DFT results

MgSn₃Zn₂O₆ (Pm, monoclinic) ((001) plane strained biaxially by -1.5%) was studied in revPBE+D3(BJ), where its calculated E_gap equals 1.23 eV. Within DFT (LDA), aluminum tantalate (Cmc2₁, orthorhombic) (uniaxially strained by +3% along [001], zero transverse strain) (remark: doubtful) is found to have a harmonic average of the effective mass of holes over crystal directions of 1.443 m_0. LaTaTe (P4/nmm) (at 2 GPa) was studied in DFT (PBE), where its volumetric strain equals -3.769 %. Within DFT (PBE), CrTiHfN₃ (P3m1, trigonal) ((0001) plane strained biaxially by +1%) is found to have a calculated E_gap of 0.00 eV. Within DFT (LDA), TiVO₄ (I-4m2, tetragonal) (at a pressure of 4 GPa) is found to have an average DOS within approximately ±0.2 eV of the Fermi level of 0.504 states/eV per atom, a spin polarization P close to the Fermi level of 80.82 % and a maximum local spin moment of 0.754 μB. Within DFT (PBEsol), GaAlPSb (R3m, rhombohedral) ((0001) plane strained biaxially by -0.75%) (remark: doubtful) is found to have an average DOS within approximately ±0.2 eV of the Fermi level of 0.034 states/eV per atom. Within DFT (PBEsol), Sc2AlN3 (Cm) is found to have a volumetric mass density of 3.603 g/cc, a nearest-neighbor distance averaged over all atoms of 2.013 angstrom, a cell length a of 10.89 angstrom, a b-axis lattice constant of 3.521 angstrom, a length of lattice vector c of 7.640 angstrom and a β (conventional cell) of 90.82 deg. Within DFT (PBE), YPb₂TaO₆ (Amm2, orthorhombic) (uniaxial strain ε = +3% along [010]) is found to have a harmonic average of the effective mass of holes over crystal directions of 0.786 m_0, an E_strain of 4.580 meV/atom and an axial stress under uniaxial loading (tensile positive) of 2.970 GPa. beta-tin nitride ((11-20) plane strained biaxially by +2%) was studied in DFT (LDA), where its E_strain equals 7.828 meV/atom and its avg. in-plane stress (+ = tension) equals 3.860 GPa. Within DFT (PBE), La₂CoAlO₆ (P4/mmm, tetragonal) is found to have a formation energy from the elements of -2.76 eV per atom. Within DFT (PBEsol), K₃Mo₂O₇Cl (P6₃/mmc, hexagonal) is found to have a mean atomic volume of 18.2 Å³/atom. Within PBE+SOC, a 2D sheet of Nb₂CO₂ is found to have a calculated E_gap of 0.00 eV. Within DFT (PBEsol), CuCo₂InO₄ (C2/m, monoclinic) ((001) plane strained biaxially by -1%) is found to have a mean atomic volume of 10.5 Å³/atom. Within CHGNet 0.3.0 (machine-learned potential), Ga₂AlAs₃ (Imm2, orthorhombic) ((001) plane strained biaxially by +0.8%) (remark: without LO-TO splitting) is found to have a highest Γ-point phonon frequency of 207 cm⁻¹. Within DFT (PBE), a 2D sheet of niobium disulfide is found to have a nearest-neighbor distance averaged over all atoms of 2.483 angstrom, a thickness t measured between outermost atomic centres of 3.078 angstrom, a cell length a of 3.376 angstrom and a mean Nb-site bond distance (CN = 6) of 2.483 angstrom. Ti3P-type Ta₃Si (uniaxial strain ε = -1.6% along [001]) was studied in DFT (r2SCAN), where its cell length a equals 10.22 angstrom, its length of lattice vector c equals 5.109 angstrom, its volumetric mass density equals 14.22 g/cc, its nearest-neighbor distance averaged over all atoms equals 2.572 angstrom, its smallest first-neighbour distance of tantalum equals 2.562 angstrom and its distance from Ta to its farthest first-shell neighbor equals 3.216 angstrom. Measurements on unstrained Ta3Si (PTi3 type, P42/n) find a = 10.193, c = 5.175 Å and a density of 14.11 g/cm³.